Simulation summary

Calculations on a (11-20)-oriented wurtzite tin monocarbide surface (7.1 Å thick hydrogen-passivated film) with LDA yield a calculated energy gap of 2.63 eV. Calculations on the (110) surface of zinc-blende CdTe in F-43m (6.9 Å film) with r2SCAN (remark: doubtful: it includes the strain energy of another functional's geometry) yield a surface energy of 0.29 J/m^2.